Simulation summary

Formula	Space group	Functional	Modulus of rigidity (G) [GPa]	Tensile modulus [GPa]
Zr2PTe2	R-3m	r2SCAN+rVV10	30.2	74.1